{"compound": "CdPb3SeTe3", "space_group": "P4/mmm", "method": "DFT-r2SCAN", "remark": "doubtful: it includes the strain energy of another functional's geometry", "formation energy per atom [eV per atom]": -0.46}
{"compound": "SnPt2ReS8", "space_group": "Cm", "method": "DFT (LDA)", "remark": "doubtful: it includes the strain energy of another functional's geometry", "formation energy per atom [eV per atom]": -0.40}
{"compound": "Sc4AlN5", "space_group": "C2/m", "method": "DFT (LDA)", "formation energy per atom [eV per atom]": -2.12}
{"compound": "EuNi4B", "space_group": "P6/mmm", "method": "PBE+U", "formation energy per atom [eV per atom]": -0.25}
{"compound": "Na8Ag6Mn2O9", "space_group": "P-3", "method": "PBE+U", "formation energy per atom [eV per atom]": -1.09}
{"compound": "CaCuOTe", "space_group": "Pmmm", "method": "PBE+D4", "formation energy per atom [eV per atom]": -0.68}
{"compound": "Al2AsBi", "space_group": "P-4m2", "method": "DFT-PBEsol", "formation energy per atom [eV per atom]": -0.11}
{"compound": "CuCo2Ni", "space_group": "P4/mmm", "method": "MACE-MPA-0 (machine-learned potential)", "formation energy per atom [eV per atom]": 0.11}